Within HSE12s, TiRh3 (Pm-3m) (+3.6% biaxial strain in the (110) plane) is found to have a calculated bandgap of 0.0 eV. Experiment gives unstrained TiRh3 (Pm-3m) a band gap of 0 eV (a metal, no gap).
monoclinic HgBiSb (C2/m) was studied in optB88-vdW, where its calculated bandgap equals 0.0 eV.
tetragonal B2CSe (I-42d) (lattice fixed to that of B2CS) was studied in HSE06 hybrid DFT, where its average electron effective mass equals 0.30 m_e.
Within DFT (PBEsol), cubic TiCo (Pm-3m) ((110) in-plane biaxial strain of -2%) is found to have a near-Fermi-level density of states (DOS, window half-width ≈ 0.2 eV) of 1.158 states/eV per atom, an average Fermi velocity of 3.262 10⁵ m/s, a spin polarization near the Fermi level of 7.18 %, a largest atomic spin magnetic moment of 0.668 μ_B, an E(ε) − E(0) of 8.759 meV per atom and a mean in-plane stress σ_∥ (positive = tensile) of -5.296 GPa.